Q: What does r2SCAN meta-GGA give for bcc Fe [Im-3m]?
A: The net spin moment is 2.7 μB/atom.
When it is measured, the saturation moment per atom is 2.218 μB (0 K).

Task: estimate the revTPSS result for MnAl [P4/mmm].
Answer: net spin moment 1.2 μB/atom